Simulation summary

[r2SCAN] zinc-blende GaAs (F-43m), W on Ga's site, charge -1 (remark: such values missed their lab check, which had only other elements; one k-point can split like atoms by about 0.3 eV): initial-state Ga 2p binding-energy shift from the perfect crystal (mean over 11 atoms 4.0 Å from the defect's centre) = -0.33 eV